{"compound": "tetragonal TaPd2Ni", "space_group": "P4/mmm", "method": "DFT-LDA", "volume [Å³ per atom]": 13.8}
{"compound": "Mg3Mn3Se4Te2", "space_group": "P3m1", "method": "mTASK", "remark": "not the ground state", "net moment [μB per atom]": 1.25}
{"compound": "rhombohedral BaAgCuSi", "space_group": "R3m", "method": "MS-B86bl", "density of states within about 0.2 eV of the Fermi level [states/eV per atom]": 0.398, "mean Fermi velocity [10⁵ m/s]": 6.204}
{"compound": "orthorhombic titanium trisulfide", "space_group": "Cmcm", "system": "(010) plane strained biaxially by -0.75%", "method": "r2SCAN+D3(BJ)", "longest distance from S to its first shell of neighbours [Å]": 2.627, "strain normal to the (010) plane [%]": 0.300}
{"compound": "β1-Cu3Al", "space_group": "Fm-3m", "system": "+1% uniaxial strain along [001]", "method": "HSE", "lowest optical phonon at the zone centre (negative if imaginary) [cm⁻¹]": 152.2}
{"compound": "cubic SrMgAlNbO6", "space_group": "F-43m", "method": "r²SCAN", "mean electron mass [electron masses]": 0.41}
{"compound": "alpha-cobalt", "space_group": "P6_3/mmc", "system": "+3% [1-100]/[0001] shear strain", "method": "LDA (VWN)", "net moment [μB per atom]": 1.54, "observed": "unstrained Co (P63/mmc): saturation moment per atom 1.72 μB (bulk)"}
{"compound": "hexagonal SnHgSeTe", "space_group": "P-6m2", "method": "rVV10", "density of states within about 0.2 eV of the Fermi level [states/eV per atom]": 0.201}